Cd2Hg2SSe2Te [Amm2, No. 38]; HSE; calculated E_g: 0.20 eV
YO2 [Fm-3m, No. 225]; r²SCAN; calculated E_g: 0.00 eV
C2H8MgN2O4S2 [P2_1/c, No. 14], at p = 2 GPa; HSEsol; calculated direct band gap: 5.330 eV
cadmium orthogermanate [I4/mmm, No. 139], at the lattice parameters of Pb2GeO4; GGA-PBEsol; electronic density of states near the Fermi level (within about 0.2 eV): 0.094 states/eV per atom
Ca8Co [Fm-3m]; GGA-PBEsol; formation enthalpy: 0.06 eV/atom
HfCo3 [Pm-3m]; r²SCAN; electronic density of states near the Fermi level (within about 0.2 eV): 0.965 states/eV per atom; mean Fermi velocity ⟨v_F⟩: 2.598 10⁵ m/s; spin polarisation in the vicinity of the Fermi level: -93.78 %; second-order elastic constant C11: 152.0 GPa; second-order elastic constant C12: 212.8 GPa; second-order elastic constant C44: 117.6 GPa
AlGaS2Se [Cmc2_1, No. 36]; rev-vdW-DF2; direction-averaged hole mass m_h (harmonic mean): 0.725 m0; median of the optical transition energies: 5.622 eV
BaAu2P4 [Fddd, No. 70]; HSE; calculated direct band gap: 1.173 eV
HfZrNbN3 [P3m1, No. 156]; RPA@r2SCAN; formation enthalpy: -1.57 eV/atom
TaTi3P4 [C2, No. 5], at p = 12 GPa; r²SCAN; electronic density of states near the Fermi level (within about 0.2 eV): 0.821 states/eV per atom
tungsten tetrabromide oxide [I4, No. 79]; DFT-LDA (remark: doubtful); V/N: 22.8 Å³/atom
ordered In0.4Ga0.6P [Cm, No. 8], +2.4% uniaxial strain parallel to [010]; mTASK; calculated direct band gap: 2.377 eV [experiment: In0.4Ga0.6P (alloy, F-43m): band gap = 1.85 eV (approximate; 30-35 nm film made by In ion implantation of GaP(111) and annealing)]
Y2HfTiZn12 [P-6m2, No. 187]; rSCAN; calculated E_g: 0.00 eV
InAlS2Se [Cmc2_1, No. 36], +3% (010) biaxial strain; DD-r2SCANH; calculated direct band gap: 2.812 eV
C18H10Te2 [P21/c]; rVV10 (remark: doubtful); m_e*: 2.05 m0
Cs2CuAuCl6 [I4/mmm, No. 139]; MACE-MPA-0 (machine-learned potential); bulk modulus: 14 GPa